Simulation summary

compound; case; functional; remark; shortest B-Ru distance from the solute [Å]; shortest B-Ti distance from the solute [Å]; Voronoi volume of the B solute [Å³]
B dopant at the coincidence-matched Ru(0001)–Ti(0001) heterointerface; energetically preferred site, coverage of one solute per 1.01 nm², surface cells matched 16:13, misorientation 13.9°, Ti in-plane strains 2.2% and 2.2%; r²SCAN; an idealized interface, with no sites tried inside the Ti; 2.10; 2.23; 10.9